Calculated properties

Formula, Symmetry, Method, Volume [Å^3/atom]
cubic cesium calcium zinc bromide Cs2CaZnBr6, No. 225, PBE, 34.4